Computed values

At the r2SCAN+rVV10 level, CdI2-type silicon disulfide (remark: doubtful: it includes the strain energy of another functional's geometry) shows an energy relative to the C2/m structure of -132.3 meV/atom.
According to optB88-vdW, cubic niobium ditelluride (NbTe₂) [No. 205] (remark: doubtful: it includes the strain energy of another functional's geometry) has an energy relative to the C2/m structure of 388.6 meV/atom.
According to SevenNet-l3i5 (machine-learned potential), YCuS2 [Pnma] has an energy relative to the C2/m structure of 3.85 meV/atom.
At the DFT-r2SCAN level, wurtzite indium antimonide shows an energy relative to the C2/m structure of -370.5 meV/atom.
At the r2SCAN+D3(BJ) level, orthorhombic oxygen (O) [No. 67] shows an energy relative to the C2/m structure of 131.3 meV/atom.
At the HSE06+D3(BJ) level, monoclinic copper(I) telluride (Cu₂Te) [No. 14] (remark: doubtful: it includes the strain energy of another functional's geometry) shows an energy relative to the C2/m structure of -32.53 meV/atom.
According to DFT (LDA), hexagonal diamond (carbon) (remark: doubtful: it includes the strain energy of another functional's geometry) has an energy relative to the C2/m structure of -203.9 meV/atom.
At the MACE-MPA-0 (machine-learned potential) level, cubic O₂Y [No. 225] shows an energy relative to the C2/m structure of 254.6 meV/atom.
At the TPSS level, orthorhombic molybdenum diphosphide (MoP₂) [No. 36] (remark: doubtful: it includes the strain energy of another functional's geometry) shows an energy relative to the C2/m structure of -23.73 meV/atom.
According to BLYP, In4Bi [P-3m1] (remark: doubtful: it includes the strain energy of another functional's geometry) has an energy relative to the C2/m structure of 19.53 meV/atom.
At the MS-PBEl level, hexagonal PSr [No. 194] (initially NiAs-type) (remark: doubtful: it includes the strain energy of another functional's geometry) shows an energy relative to the C2/m structure of 294.5 meV/atom.
At the DFT (LDA) level, CaCu2Sn2 [Cmcm] (remark: doubtful: it includes the strain energy of another functional's geometry) shows an energy relative to the C2/m structure of 45.27 meV/atom.
At the MS2 level, trigonal cobalt(III) chloride (CoCl₃) [No. 162] (remark: doubtful: it includes the strain energy of another functional's geometry) shows an energy relative to the C2/m structure of 1.76 meV/atom.
At the r2SCAN+rVV10 level, tetragonal FeNiPd [No. 107] (remark: doubtful: it includes the strain energy of another functional's geometry) shows an energy relative to the C2/m structure of 12.68 meV/atom.
According to AM05, tetragonal CrNb₃ [No. 123] (remark: doubtful: it includes the strain energy of another functional's geometry) has an energy relative to the C2/m structure of -16.17 meV/atom.
At the LDA (VWN) level, tetragonal Cu₅Rh [No. 123] (remark: doubtful: it includes the strain energy of another functional's geometry) shows an energy relative to the C2/m structure of 16.63 meV/atom.
At the DFT (LDA) level, hexagonal SbSe₂ [No. 194] (remark: doubtful: it includes the strain energy of another functional's geometry) shows an energy relative to the C2/m structure of 181.4 meV/atom.
According to RPA@r2SCAN, SiO2 [I41/amd] has an energy relative to the C2/m structure of 26.46 meV/atom.
According to DFT (LDA), hexagonal cobalt monogermanide (CoGe) [No. 194] (wurtzite starting geometry) (remark: doubtful: it includes the strain energy of another functional's geometry) has an energy relative to the C2/m structure of 532.8 meV/atom.
At the RPA@r2SCAN level, hexagonal AsSb [No. 186] shows an energy relative to the C2/m structure of 252.1 meV/atom.
According to revTPSS, monoclinic niobium diarsenide (NbAs₂) [No. 12] (relaxed from C2) (remark: doubtful: it includes the strain energy of another functional's geometry) has an energy relative to the C2/m structure of -0.01 meV/atom.
At the PBEsol+D3(BJ) level, trigonal MgO₂Zn [No. 156] (remark: doubtful: it includes the strain energy of another functional's geometry) shows an energy relative to the C2/m structure of 53.77 meV/atom.
At the optB88-vdW level, cubic Cs₃F₆Rh [No. 225] shows an energy relative to the C2/m structure of 7.79 meV/atom.
According to optB88-vdW, trigonal ClHOSr [No. 156] has an energy relative to the C2/m structure of 17.75 meV/atom.